1. Si(100)-(2×1) slab, one OH plus one H per dimer, every OH on the same row side, after Cl substitution of 1.7 OH per square nanometre, 1.18 nm² supercell: r2SCAN+rVV10 (remark: from a provisional projection) avg. ICOHP (Si–Si back bonds, intact), before modification, surface Si binding 1 added Cl -5.38 eV, average back-bond ICOHP to Si after surface modification (unbroken bonds, surface Si with 1 added Cl) -5.35 eV